First-principles data

heavily doped InP (F-43m) with 3.7% substitution of In by Si ([Si] = 7.3×10²⁰ cm⁻³), periodic dopant array, charge state q = 0, cell fixed to the undoped r2SCAN+rVV10 lattice, no SOC / DFT (r2SCAN) (remark: the same calculation in HSE06 missed its lab check) / theoretical energy gap change due to doping, between the band edges of host character -0.143 eV
heavily doped SiGe (F-43m) with 3.7% substitution of Si by N ([N] = 8.7×10²⁰ cm⁻³), chemically ordered alloy, periodic neutral impurities, r2SCAN lattice of the undoped host, spin-orbit coupling neglected / LAK on r2SCAN geometries (remark: not checked against measurements) / theoretical energy gap change due to doping, between the band edges of host character 0.028 eV
4H-SiC (P63mc) with As on 6.25% of the Si sites (3.0×10²¹ cm⁻³), periodic array of neutral dopants, site beside 4 C (quasi-cubic), at the undoped r2SCAN lattice, site symmetry 3m, no spin-orbit coupling / LAK on r2SCAN geometries (remark: the same calculation in HSE06 missed its lab check; another form is close in energy, and other methods may prefer it) / theoretical energy gap change due to doping, between the band edges of host character -0.101 eV
3C-SiC:As (F-43m, [As] = 1.8×10²¹ cm⁻³, 3.7% of C sites), neutral dopants in a periodic supercell, undoped r2SCAN lattice parameters, without SOC / LAK on r2SCAN geometries (remark: the same calculation in HSE06 missed its lab check) / theoretical energy gap change due to doping, between the band edges of host character -0.342 eV
Si3Ge (P-4m2) with Sn on 6.25% of the Ge sites (7.5×10²⁰ cm⁻³), ordered alloy, periodic array of neutral dopants, at the undoped r2SCAN lattice, no spin-orbit coupling / TASK on r2SCAN geometries (remark: the same calculation in HSE06 missed its lab check) / theoretical energy gap change due to doping, between the band edges of host character -0.038 eV
2H-WSe₂:P (P63/mmc, [P] = 5.0×10²⁰ cm⁻³, 1.56% of Se sites), bulk layered material, ordered neutral dopants, lattice constants fixed at pristine r2SCAN+rVV10 values, SOC neglected / TASK on r2SCAN+rVV10 geometries (remark: the same calculation in HSE06 missed its lab check) / theoretical energy gap change due to doping, between the band edges of host character -0.071 eV
2H-WSe2 (P63/mmc) with As on 6.25% of the Se sites (2.0×10²¹ cm⁻³), bulk layered crystal, periodic array of neutral dopants, at the undoped r2SCAN+rVV10 lattice, no spin-orbit coupling / r2SCAN on r2SCAN+rVV10 geometries (remark: the same calculation in HSE06 missed its lab check) / theoretical energy gap change due to doping, between the band edges of host character -0.152 eV
Tl-doped SiGe (F-43m, 6.25% of Ge sites substituted, 1.5×10²¹ cm⁻³), chemically ordered alloy, periodic neutral impurities, r2SCAN lattice of the undoped host, spin-orbit coupling neglected / HSE06 on r2SCAN geometries (remark: this method missed its lab check) / theoretical energy gap change due to doping, between the band edges of host character -0.219 eV
2H-WS2 (P63/mmc) with Cl on 2.08% of the S sites (7.7×10²⁰ cm⁻³), bulk layered crystal, periodic array of neutral dopants, at the undoped r2SCAN+rVV10 lattice, no spin-orbit coupling / r2SCAN on r2SCAN+rVV10 geometries (remark: the same calculation in HSE06 missed its lab check) / theoretical energy gap change due to doping, between the band edges of host character -0.052 eV
heavily doped GaAs (F-43m) with 3.7% substitution of As by Si ([Si] = 8.1×10²⁰ cm⁻³), neutral dopants in a periodic supercell, undoped r2SCAN lattice parameters, without SOC / TASK on r2SCAN geometries (remark: the same calculation in HSE06 missed its lab check) / theoretical energy gap change due to doping, between the band edges of host character -0.049 eV
S-doped InP (F-43m, 6.25% of P sites substituted, 1.2×10²¹ cm⁻³), periodic dopant array, charge state q = 0, cell fixed to the undoped r2SCAN+rVV10 lattice, no SOC / LAK on r2SCAN geometries (remark: the same calculation in HSE06 missed its lab check) / theoretical energy gap change due to doping, between the band edges of host character -0.090 eV
heavily doped InAs (F-43m) with 3.7% substitution of As by Ge ([Ge] = 6.6×10²⁰ cm⁻³), periodic dopant array, charge state q = 0, cell fixed to the undoped r2SCAN+rVV10 lattice, no SOC / LAK on r2SCAN geometries (remark: the same calculation in HSE06 missed its lab check) / theoretical energy gap change due to doping, between the band edges of host character -0.080 eV
Bi-doped Si (Fd-3m, 2.3×10²⁰ cm⁻³, 0.463 at.% substitutional Bi), neutral dopants in a periodic supercell, undoped r2SCAN lattice parameters, without SOC / DFT (r2SCAN) (remark: the same calculation in HSE06 missed its lab check) / theoretical energy gap change due to doping, between the band edges of host character -0.020 eV
SiGe (F-43m) with In on 0.926% of the Si sites (2.2×10²⁰ cm⁻³), ordered alloy, periodic array of neutral dopants, at the undoped r2SCAN lattice, no spin-orbit coupling / LAK on r2SCAN geometries (remark: the same calculation in HSE06 missed its lab check) / theoretical energy gap change due to doping, between the band edges of host character -0.061 eV
hexagonal ZnO (P63mc) with Cd substituting for 2.78% of the Zn atoms (1.2×10²¹ cm⁻³), neutral dopants in a periodic supercell, undoped r2SCAN lattice parameters, without SOC / TASK on r2SCAN geometries (remark: the same calculation in HSE06 missed its lab check) / theoretical energy gap change due to doping, between the band edges of host character -0.060 eV
R3m-phase InGaZnO₄ doped on the Zn site at Sb/(Sb + Zn) = 11.1 at.% (1.4×10²¹ Sb atoms/cm³), crystalline, separate Ga and Zn layers, periodic dopants (q = 0), undoped r2SCAN cell, w/o SOC / TASK on r2SCAN geometries (remark: the same calculation in HSE06 missed its lab check) / theoretical energy gap change due to doping, between the band edges of host character 0.514 eV
Ia-3 In₂O₃ with 9.5×10²⁰ Zr atoms/cm³ occupying 3.12% of the In positions, charge-neutral periodic doping, site bonded to 6 oxygen atoms, cell fixed to the undoped r2SCAN lattice, dopant site symmetry 2, no spin-orbit interaction / LAK on r2SCAN geometries (remark: the same calculation in HSE06 missed its lab check; another form is close in energy, and other methods may prefer it) / theoretical energy gap change due to doping, between the band edges of host character 0.107 eV
3C-SiC:As (F-43m, [As] = 1.8×10²¹ cm⁻³, 3.7% of Si sites), neutral dopants in a periodic supercell, undoped r2SCAN lattice parameters, without SOC / TASK on r2SCAN geometries (remark: the same calculation in HSE06 missed its lab check) / theoretical energy gap change due to doping, between the band edges of host character -0.047 eV
Si₃Ge:Al (P-4m2, [Al] = 3.8×10²⁰ cm⁻³, 1.04% of Si sites), ordered alloy, periodic array of neutral dopants, site beside 2 Si and 2 Ge, at the undoped r2SCAN lattice, site symmetry mm2, no spin-orbit coupling / TASK on r2SCAN geometries (remark: the same calculation in HSE06 missed its lab check; another form is close in energy, and other methods may prefer it) / theoretical energy gap change due to doping, between the band edges of host character -0.046 eV
hydrogen-doped SnO₂ (P42/mnm) with [H_O] = 8.6×10²⁰ cm⁻³ (1.56% of that sublattice), neutral dopants in a periodic supercell, undoped r2SCAN lattice parameters, without SOC / LAK on r2SCAN geometries (remark: the same calculation in HSE06 missed its lab check) / theoretical energy gap change due to doping, between the band edges of host character 0.178 eV
Ia-3 In₂O₃ with 9.5×10²⁰ Cl atoms/cm³ occupying 2.08% of the O positions, neutral dopants in a periodic supercell, undoped r2SCAN lattice parameters, without SOC / TASK on r2SCAN geometries (remark: the same calculation in HSE06 missed its lab check) / theoretical energy gap change due to doping, between the band edges of host character -0.024 eV
hexagonal GaN (P63mc) with Si substituting for 6.25% of the Ga atoms (2.7×10²¹ cm⁻³), neutral dopants in a periodic supercell, undoped r2SCAN lattice parameters, without SOC / DFT (r2SCAN) (remark: the same calculation in HSE06 missed its lab check) / theoretical energy gap change due to doping, between the band edges of host character -0.085 eV
heavily doped InAs (F-43m) with 3.12% substitution of As by Ge ([Ge] = 5.6×10²⁰ cm⁻³), periodic dopant array, charge state q = 0, cell fixed to the undoped r2SCAN+rVV10 lattice, no SOC / DFT (r2SCAN) (remark: the same calculation in HSE06 missed its lab check) / theoretical energy gap change due to doping, between the band edges of host character -0.031 eV
c-Si (Fd-3m) containing 1.5×10²¹ Ge atoms per cm³ on lattice sites (3.12 at.%), neutral dopants in a periodic supercell, undoped r2SCAN lattice parameters, without SOC / DFT (r2SCAN) (remark: the same calculation in HSE06 missed its lab check) / theoretical energy gap change due to doping, between the band edges of host character -0.010 eV
GaN (P63mc) with Sn on 2.78% of the Ga sites (1.2×10²¹ cm⁻³), periodic array of neutral dopants, at the undoped r2SCAN lattice, no spin-orbit coupling / HSE06 on r2SCAN geometries (remark: this method missed its lab check) / theoretical energy gap change due to doping, between the band edges of host character -0.231 eV
R3m-phase InGaZnO₄ doped on the In site at Tl/(Tl + In) = 11.1 at.% (1.4×10²¹ Tl atoms/cm³), crystalline, separate Ga and Zn layers, periodic dopants (q = 0), undoped r2SCAN cell, w/o SOC / HSE06 on r2SCAN geometries (remark: this method missed its lab check) / theoretical energy gap change due to doping, between the band edges of host character -0.140 eV
InP (F-43m) with Ge on 3.12% of the P sites (6.1×10²⁰ cm⁻³), periodic array of neutral dopants, at the undoped r2SCAN+rVV10 lattice, no spin-orbit coupling / DFT (r2SCAN) (remark: the same calculation in HSE06 missed its lab check) / theoretical energy gap change due to doping, between the band edges of host character -0.106 eV
Te-doped GaN (P63mc, 1.39% of N sites substituted, 6.1×10²⁰ cm⁻³), neutral dopants in a periodic supercell, undoped r2SCAN lattice parameters, without SOC / DFT (r2SCAN) (remark: the same calculation in HSE06 missed its lab check) / theoretical energy gap change due to doping, between the band edges of host character -0.053 eV
heavily doped InAs (F-43m) with 1.56% substitution of In by Si ([Si] = 2.8×10²⁰ cm⁻³), periodic dopant array, charge state q = 0, cell fixed to the undoped r2SCAN+rVV10 lattice, no SOC / LAK on r2SCAN geometries (remark: the same calculation in HSE06 missed its lab check) / theoretical energy gap change due to doping, between the band edges of host character -0.054 eV
3C polytype of SiC (F-43m) in which phosphorus substitutes for 1.56% of the carbon atoms (7.6×10²⁰ dopants per cm³), neutral dopants in a periodic supercell, undoped r2SCAN lattice parameters, without SOC / TASK on r2SCAN geometries (remark: the same calculation in HSE06 missed its lab check) / theoretical energy gap change due to doping, between the band edges of host character -0.075 eV
hexagonal ZnO (P63mc) with I substituting for 6.25% of the O atoms (2.6×10²¹ cm⁻³), neutral dopants in a periodic supercell, undoped r2SCAN lattice parameters, without SOC / LAK on r2SCAN geometries (remark: the same calculation in HSE06 missed its lab check) / theoretical energy gap change due to doping, between the band edges of host character -0.122 eV
R3m-phase InGaZnO₄ doped on the Zn site at Al/(Al + Zn) = 11.1 at.% (1.4×10²¹ Al atoms/cm³), crystalline, separate Ga and Zn layers, periodic dopants (q = 0), undoped r2SCAN cell, w/o SOC / TASK on r2SCAN geometries (remark: the same calculation in HSE06 missed its lab check) / theoretical energy gap change due to doping, between the band edges of host character 0.072 eV